First-principles data

HfSn2Te6 (P-3m1) (biaxially strained by +2% in the (0001) plane) was studied in rVV10, where its density of states within about 0.2 eV of the Fermi level equals 0.536 states/eV per atom, its energy relative to the unstrained cell equals 3.464 meV/atom and its mean in-plane stress, positive in tension equals 0.793 GPa. Within LAK, YNiAl (P-62m) is found to have a density of states within about 0.2 eV of the Fermi level of 0.770 states/eV per atom. MAX-phase Mo2GaC was studied in TASK, where its density of states within about 0.2 eV of the Fermi level equals 0.506 states/eV per atom. Within LDA, Na2MoBr6 (R-3) (-4.5% [11-20] uniaxial strain) is found to have a density of states within about 0.2 eV of the Fermi level of 0.607 states/eV per atom, a spin polarisation near the Fermi level of 100 % and a largest spin moment on one atom of 1.665 μB. La5In (P4/mmm) was studied in PBEsol+SOC, where its density of states within about 0.2 eV of the Fermi level equals 1.386 states/eV per atom. Within PBEsol, Ti2AuAgAl2 (P-6m2) is found to have a density of states within about 0.2 eV of the Fermi level of 0.918 states/eV per atom, a shear modulus (Hill average) of 60.27 GPa, a Young's modulus (Hill average) of 157.1 GPa, an elastic constant C11 of 248.2 GPa, an elastic constant C12 of 101.0 GPa and an elastic constant C13 of 86.09 GPa. Within LDA, SrLaAu2Ga2 (P-3m1) is found to have a density of states within about 0.2 eV of the Fermi level of 0.829 states/eV per atom. α-NbPd3 was studied in WC, where its density of states within about 0.2 eV of the Fermi level equals 0.481 states/eV per atom and its mean Fermi velocity equals 4.497 10⁵ m/s. WRu2Ga (P4/mmm) was studied in r2SCAN+D3(BJ)-ATM+SOC, where its density of states within about 0.2 eV of the Fermi level equals 0.580 states/eV per atom and its mean Fermi velocity equals 4.906 10⁵ m/s. Ca3AlN3 (P4/mmm) was studied in HSE06, where its density of states within about 0.2 eV of the Fermi level equals 0.129 states/eV per atom, its shear modulus (Hill average) equals 38.27 GPa, its Young's modulus (Hill average) equals 98.93 GPa, its elastic constant C11 equals 144.1 GPa, its elastic constant C12 equals 37.39 GPa and its elastic constant C13 equals 50.47 GPa. Within r2SCAN, ScAgCuSi (F-43m) (fixed ScAgCuAl cell) is found to have a density of states within about 0.2 eV of the Fermi level of 0.303 states/eV per atom, a mean Fermi velocity of 7.667 10⁵ m/s, a Drude plasma energy (mean over directions) of 5.517 eV and a resistivity times mean free path, ρλ (mean over directions) of 13.03 10⁻¹⁶ Ω m². Within PBEsol, Sr2SnPbSi (Pm) (on the lattice of Sr2SnSiGe) is found to have a density of states within about 0.2 eV of the Fermi level of 0.330 states/eV per atom.